| Compound | Space group | System | Theory | Remark | Result |
|---|---|---|---|---|---|
| FeCo3 | Pmm2 | biaxially strained by -2% in the (010) plane | GGA-PBE | - | maximum first-shell bond length around iron 2.527 Å; (010) out-of-plane strain 1.250 % |
| Fe3Co2Ni | Cmmm | biaxially strained by -1% in the (001) plane | GGA-PBE | - | maximum first-shell bond length around iron 3.068 Å; (001) out-of-plane strain 1.676 % |
| berthierite (FeSb2S4) | Pnma | +2.4% biaxial strain in the (001) plane | r²SCAN | - | maximum first-shell bond length around iron 2.421 Å; (001) out-of-plane strain -2.122 % |
| MnFe7 | P2/m | biaxially strained by +1% in the (001) plane | GGA-PBE | - | maximum first-shell bond length around iron 2.480 Å; (001) out-of-plane strain -0.786 % |
| FeCoPdNi | Pmmm | - | GGA-PBEsol | - | maximum first-shell bond length around iron 2.572 Å |
| FeCoB2 | P21/m | +2.4% biaxial strain in the (010) plane | GGA-PBEsol | - | maximum first-shell bond length around iron 2.146 Å; (010) out-of-plane strain -2.468 % |
| Fe2Co3Ni3 | Fmmm | -3% uniaxial strain along [010] | GGA-PBEsol | - | maximum first-shell bond length around iron 2.494 Å; ⟨ε⊥⟩ 1.241 % |
| NiFe | C2/m | +0.75% biaxial strain in the (001) plane | GGA-PBEsol | - | maximum first-shell bond length around iron 2.554 Å; (001) out-of-plane strain -0.726 % |
| lanthanum ferrite | Pnma | biaxially strained by +0.75% in the (010) plane | GGA-PBEsol | - | maximum first-shell bond length around iron 1.947 Å; (010) out-of-plane strain -0.631 % |
| murashkoite (iron monophosphide) | - | biaxially strained by +1% in the (001) plane | GGA-PBEsol | not the ground state | maximum first-shell bond length around iron 2.321 Å; (001) out-of-plane strain -0.698 % |
| Fe5Ni | C2/m | +2.4% uniaxial strain along [010] | GGA-PBEsol | - | maximum first-shell bond length around iron 2.450 Å; ⟨ε⊥⟩ -0.987 % |
| Fe2CoNiB2 | Fmm2 | +1.5% biaxial strain in the (001) plane | LDA | - | maximum first-shell bond length around iron 2.657 Å; (001) out-of-plane strain -1.319 % |
| FeNi4 | C2/m | +0.8% strain applied along the [100] axis | GGA-PBE | - | maximum first-shell bond length around iron 2.512 Å; ⟨ε⊥⟩ -0.195 % |
| iron metagermanate | C2/c | biaxially strained by -1.5% in the (001) plane | GGA-PBE | - | maximum first-shell bond length around iron 2.202 Å |
| MnFe2 | Fmmm | biaxially strained by +1.6% in the (010) plane | GGA-PBE | - | maximum first-shell bond length around iron 2.505 Å; (010) out-of-plane strain -1.380 % |
| Fe2CoPd2Ni | Amm2 | +3% strain applied along the [010] axis | GGA-PBE | - | maximum first-shell bond length around iron 2.717 Å; ⟨ε⊥⟩ -1.103 % |
| MnFe2Co | P2/m | -2% biaxial strain in the (001) plane | GGA-PBE | - | maximum first-shell bond length around iron 2.491 Å; (001) out-of-plane strain 1.633 % |
| FeTaO2Se2 | P2/m | +1.5% uniaxial strain along [001] | GGA-PBEsol | - | maximum first-shell bond length around iron 2.146 Å; ⟨ε⊥⟩ -0.484 % |
| Mn2FePtNi4 | Pmm2 | biaxially strained by +3% in the (010) plane | GGA-PBEsol | - | maximum first-shell bond length around iron 2.667 Å; (010) out-of-plane strain -3.609 % |
| Ba4FeNiO8 | Pc | biaxially strained by +0.75% in the (001) plane | GGA-PBE | - | maximum first-shell bond length around iron 1.803 Å; (001) out-of-plane strain -0.969 % |
| Fe2Co3Au3 | Pmmm | at 8 GPa | GGA-PBE | - | maximum first-shell bond length around iron 2.757 Å; volumetric strain -4.219 % |
| MnFeNiO4 | Imma | - | GGA-PBEsol | - | maximum first-shell bond length around iron 1.900 Å |
| NaFeSn2O6 | C2/c | biaxially strained by -0.8% in the (001) plane | r²SCAN | not the ground state | maximum first-shell bond length around iron 2.089 Å; (001) out-of-plane strain 0.888 % |
| Fe2InP | P21 | biaxially strained by -0.8% in the (100) plane | GGA-PBEsol | - | maximum first-shell bond length around iron 2.281 Å; (100) out-of-plane strain 0.847 % |
| MnP-type FeAs | Pnma | at 10 GPa | GGA-PBE | - | maximum first-shell bond length around iron 2.445 Å; volumetric strain -5.848 % |
| Fe2PtPd | Cmmm | P = 8 GPa | GGA-PBEsol | - | maximum first-shell bond length around iron 2.649 Å; volumetric strain -3.416 % |
| Fe3NiB2 | Cmcm | -1% biaxial strain in the (001) plane | r²SCAN | - | maximum first-shell bond length around iron 2.711 Å; (001) out-of-plane strain 0.857 % |
| Fe3NiB4 | Pm | +2.4% biaxial strain in the (010) plane | GGA-PBE | - | maximum first-shell bond length around iron 2.228 Å; (010) out-of-plane strain -2.093 % |
| FeZn13 | C2/m | +1% biaxial strain in the (001) plane | r²SCAN | - | maximum first-shell bond length around iron 2.573 Å |
| FeCoNi | Imm2 | biaxially strained by +1% in the (001) plane | GGA-PBE | - | maximum first-shell bond length around iron 2.535 Å; (001) out-of-plane strain -0.671 % |
| MnFePtNi | Pmmm | - | GGA-PBE | - | maximum first-shell bond length around iron 2.676 Å |
| FePtPdNi | Pmmm | biaxially strained by +1.5% in the (010) plane | GGA-PBEsol | - | maximum first-shell bond length around iron 2.682 Å; (010) out-of-plane strain -1.728 % |